YNi2Zn5 [Immm] | DFT (r2SCAN) | mean Bader charge (Y): 1.71 e | mean Bader charge (Ni): -0.75 e | mean Bader charge (Zn): -0.04 e
CaGe2As2 [P42mc] | DFT (r2SCAN) | mean Bader charge (Ca): 1.50 e | mean Bader charge (Ge): 0.22 e | mean Bader charge (As): -0.97 e